Calculated properties

HISS + one-dimensional multiphonon theory with HSE06 coupling gives Si on Ga's site next to a vacancy of Ga in InGaZnO4 in P2/m (with its cations ordered, net spin 1 μB at charge -1 and 0 μB at charge -2, in a metastable form at charge -1) (remark: one charge is never the lowest (negative U); such values missed their lab check badly, and real capture can be far faster) a direct multiphonon electron capture cross-section at room temperature, charge state -1 of 2.4e-18 cm².
DFT (PBEsol) predicts that randomly distributed substitutional Ta on Sc sites in Al3Sc in Pm-3m (Sc-site fraction 48%, overall site fraction 12.0/100) has an atomic RMSD from ideal lattice sites of 0.04 angstrom and a largest principal lattice strain in any cell vs. the perfect crystal at the same volume (±2 points) of 0.2 %.
rev-vdW-DF2 predicts that single-layer BN stacked on polar single-layer Ga2Se3 with the α-In2Se3 structure (√7×√7 on √3×√3 cells, rotated by 11°, the polar layer strained to fit, as the polar layer's dipole switches from away from BN to toward it) (remark: not checked against measurements; sensitive to the choice of valence shells) has an area-normalised change in total energy of 0.49 meV/Å^2.
r2SCAN-D4/SMD//B3LYP-D4 predicts that HF attack on an In(OH)2(H2O)-PH2 cluster representing InP with In–P bond rupture in aqueous medium (2 additional explicit H₂O, etchant at 1 mol L⁻¹, path starting with binding of the new group at the metal center) (remark: this method missed its lab check; the metal has fewer neighbors than in many solids, so may react far more easily than its film; the metal may hold too few waters; ωB97M-V's barriers on metals are below measured ones) has a ΔG‡ at 25 °C (maximum rise in G from the reactants or any prior on- or off-path minimum) of 84.7 kJ mol⁻¹ and a decadic logarithm of the Eyring–Polanyi rate per bond in s⁻¹ at 25 °C with etchant at 1 mol dm⁻³ of -2.1.
HSE06 hybrid DFT gives Se_O in monoclinic Ga2O3 (charge +3, spin 1/2, on the O site with 3 Ga at a mean 1.91 Å, about C1 symmetry, nucleus: Ga with 4 O at 1.81 to 1.89 Å, 3.1 Å from the atom with the most spin) (remark: this charge is never the stable one) a local spin population from Voronoi analysis of -0.002 electrons, a net s-electron spin within the atom's projector augmented-wave sphere of -0.001 electrons and a PAW-sphere p spin population of the atom of -0.003 electrons.
transition-state theory on r2SCAN+rVV10 predicts that the reaction Ge-S + NH3 → Ge-NH2 + H-S of one molecule with one Ge-S bond in non-crystalline GeS2 (for cleavage of one 2.15 Å bond selected for a low transition-state energy, where the attacked Ge has 3 S neighbors and the departing S has 2 Ge neighbors, with an Ge–S–Ge angle of 105°) (remark: not checked against measurements; a learned potential made the glass; the highest of 2 saddles; no tunnelling or back reaction) has a log10(A/s⁻¹) at 25 °C (ZPE term included in A) of 15.5, a log10 of the rate constant in s⁻¹ from the pre-reaction complex at 400 °C of 1.6, a log10 of the reaction rate per bond in s⁻¹ at 400 °C, in equilibrium with the gas at 1 bar of 1.6, a log10(A/s⁻¹) at 400 °C (ZPE term included in A) of 14.1, a log10 of the rate constant in s⁻¹ from the pre-reaction complex at 900 °C of 6.5 and a log10 of the reaction rate per bond in s⁻¹ at 900 °C, in equilibrium with the gas at 1 bar of 6.3.
HSE06 on r2SCAN geometries predicts that an O atom (neighbours Ga at 1.85 Å (which has 4 O), In at 2.14 Å (6 O), In at 2.26 Å (6 O); 2.76 Å from the defect) at an O vacancy with one H 2.8 Å away (charge 0; as H on metal; the missing O was bonded to 2 In and 1 Ga; the metals nearest to the vacant site are Ga at 1.8 Å, Ga at 2.3 Å, In at 2.4 Å, Zn at 2.5 Å and In at 2.9 Å) in amorphous In-Ga-Zn oxide (In:Ga:Zn = 4:2:3) (remark: not checked against measurements; a learned potential made the glass; it may ionize in a larger cell; this form is never the stable one in HSE06) has a Fermi contact coupling A_iso of ¹⁷O of -37.9 MHz, a ¹⁷O hyperfine principal value (smallest in magnitude) of -31.6 MHz, an intermediate-magnitude principal value of the ¹⁷O hyperfine tensor of -32.0 MHz and a ¹⁷O hyperfine coupling A_zz (largest-magnitude principal value) of -50.1 MHz.
r2SCAN+rVV10 predicts that (Nd, Al) co-substituted perovskite BaTiO3 (3 Nd on Ba sites and 3 Al on Ti sites per 8 formula units) (one SQS realization, zero-stress geometry, s.g. P1) (remark: not checked against measurements; 4f levels left out) has an O-projected weight of the valence band edge of 0.98 and a normalized projection of the CBM onto Ti atoms of 0.95.
r2SCAN+rVV10 predicts that the band of the bend of OH bonded to Si (mixed with the Si-O stretch of OH bonded to Si; the lower in wavenumber of 2 such; 3 modes per cell) at the reacting site before the step O-MoOCl3* + H → O-MoOCl2* + HCl (earlier: MoOCl4 binds at O-H and loses Cl as HCl) on α-cristobalite SiO2(101) with 4.9 single silanols per nm² (1.6 nm² cell) (remark: not checked against measurements) has an I_IR per cell (E ⊥ surface) of 100 km/mol.
r2SCAN on a learned potential's geometries gives an extra O atom in amorphous Ru80P20 (mean over cells) (remark: a learned potential made the glass) a mean jump length along the easiest percolating path of 1.1 angstrom.
HSE06 hybrid DFT predicts that Os on Al's site in wurtzite AlN in P63mc (charge +3, spin 1, about C3v symmetry, nucleus: Al with 4 N at 1.85 to 2.00 Å, 3.21 Å from the atom with the most spin, mean of 6 alike) (remark: the isotropic part lacks core polarization) has an isotropic ²⁷Al HFCC of 5.90 MHz and a ²⁷Al anisotropic hyperfine constant b (A∥ = a + 2b) of 1.38 MHz.
transition-state theory on PBEsol with r2SCAN+rVV10's prefactor gives a single W adatom at a B step (with a triangular microfacet) of Re(0001) (remark: the same calculation in r2SCAN+rVV10 missed its lab check on barriers) a Γ_hop per path for step descent at 25 °C of 8.7e-17 s⁻¹, a Γ_hop per path for step descent at 100 °C of 4.7e-11 s⁻¹, a Γ_hop per path for step descent at 250 °C of 0.00016 s⁻¹ and a Γ_hop per path for step descent at 400 °C of 0.67 s⁻¹.